{"formula": "[RhCl(CO)2]2 + SiH4 thermal ALD of Rh on an Rh(100) substrate", "case": "doses: 10 Pa for 2 s then 100 Pa for 10 s, with 5 s purges", "xc": "a mean-field microkinetic model on RPBE//rev-vdW-DF2 (worse than guessing on published processes)", "remark": "this model missed its lab check; the model has no sink for the precursor's carbon, so any that stays limits growth; some by-products' volatility is assumed; unlimited, CVD-like growth from an endless supply of gas, with solid Rh2Si favoured; growth counts as unlimited only by its amount, and may be saturated", "net growth per cycle (GPC) of Rh at 100 °C [atoms/nm²]": 33}
{"formula": "AB-type thermal ALD process (A = CpRh(CO)2, B = SiH2Cl2) for RhSi on Si-terminated RhSi(011) in the MnP structure (lattice constants b < a < c)", "case": "doses: 10 Pa for 2 s then 100 Pa for 10 s, with 5 s purges", "xc": "a mean-field microkinetic model on RPBE//rev-vdW-DF2 (worse than guessing on published processes)", "remark": "this model missed its lab check; the model has no sink for the precursor's carbon, so any that stays limits growth; some by-products' volatility is assumed; no growth of RhSi, with solid C favoured; that may be false, as this functional puts deposition too far uphill", "net growth per cycle (GPC) of Rh at 300 °C [atoms/nm²]": 0.00, "net growth per cycle (GPC) of Si at 300 °C [atoms/nm²]": 0.00}